Calculated properties

CoPdTi2 (110) [P4/mmm], 5.9 Å film / r2SCAN meta-GGA (remark: doubtful) / net magnetic moment: 0.1 μB/atom
O5Ti4 [I4/m] / DFT (PBEsol) / density of states within about 0.4 eV of the Fermi level: 0.479 states/eV per atom
IrO2 [P42/mnm], Sr replacing Ir, 1 in 8 / DFT (PBEsol) / lattice constant a: 4.561 Å / lattice constant c: 3.201 Å / mean distance from the doped site to its 6 nearest neighbours: 2.260 Å / change in volume per atom: 5.600 %
F2H4HfK2 [Amm2] / DFT (PBEsol) (remark: doubtful: the cell and its end members may not have kept one structure) / energy of mixing from K2HfH6 and K2HfF6 in the P-62m structure: -6.355 meV/atom
AsPd3Se [C2/m] / r2SCAN meta-GGA / shortest distance between two atoms: 2.390 Å
In3NAsSb [Cm], (010) surface, 8.2 Å film / r2SCAN meta-GGA / ionization energy: 5.1 eV
Gd2Ti2O7 [Fd-3m], Hf substituting for Ti, 1 in 8 / DFT (PBEsol) / lattice constant a: 10.18 Å / mean distance from the doped site to its 6 nearest neighbours: 2.063 Å / change in volume per atom: 1.738 %
Y2Pt3PdGa2 [P3m1], neutral Ga-on-Pd antisite, 32-atom cell / r2SCAN meta-GGA / mean outward shift of the defect site's first shell of neighbours: 0.004 Å / largest shift of a host atom: 0.271 Å